Simulation summary

Crystal & System & Theory & Remark & Energy relative to the polar form [meV per 4-atom cell] \\
\hline
SnS-type monolayer Si2STe with Si and S in the upper half and Si and Te in the lower half & in a form with the polar displacement along the diagonal, on its own relaxed lattice & r2SCAN & not checked against measurements; the gap closes away from the polar form, so it's sensitive to the k-mesh & 137.30 \\